Q: What does hybrid DFT (HSE06) give for MgIrGe in P4/nmm, no. 129 (remark: doubtful: it includes the strain energy of another functional's geometry)?
A: The ΔHf is -0.5 eV per atom.

Task: estimate the hybrid DFT (HSE06) result for the (001) surface of ZnSb2 in P21/c (8.6 Å film).
Answer: mean nearest-neighbor separation 2.625 Å, distance between the top and bottom atomic planes of the slab 7.545 Å and minimum atomic pair distance r_min 2.571 Å

Task: estimate the r2SCAN+D3(BJ) result for vanadium incorporated on the S sublattice in gallium(II) sulfide in R3̄m, no. 166 (25% V).
Answer: lattice constant a 3.477 Å, unit cell dimension c 22.35 Å, average nearest-neighbor distance at the 3-coordinate dopant site 2.350 Å and volumetric strain based on volume per atom -9.645 %

Task: estimate the DFT-LDA result for ordered Ta₀.₂₅Nb₀.₇₅Ni in I4mm, no. 107 (remark: doubtful: it includes the strain energy of another functional's geometry).
Answer: ΔHf -0.2 eV per atom